DFT results

formula & case & theory & remark & gain of s electrons in the atom's sphere (relative to the same atom without the defect) \\
\hline
amorphous 2:3:1 indium-gallium-zinc oxide & In atom (with a share of the trapped electrons; neighbours O at 2.08, 2.22, 2.25 and 2.56 Å; nearest metal Ga at 2.68 Å; 5.34 Å from the defect) at interstitial H (charge -1; as a hydroxyl; nearest metals Ga at 2.6 Å, Ga at 2.6 Å, Ga at 2.8 Å, Ga at 3.4 Å and Zn at 3.4 Å) & r²SCAN & a learned potential made the glass; it may ionize in a larger cell; metals trap two of the electrons, and in HSE06 such forms are almost never as stable as charge +1 & 0.17 \\